Compound; Space group; Method; Remark; Excess enthalpy over a mechanical mixture of Pmmn Ag3Sb and Pmmn Ag3Bi [meV/atom]
Ag6BiSb; Pmm2; LDA (VWN); doubtful: it includes the strain energy of another functional's geometry; 6.554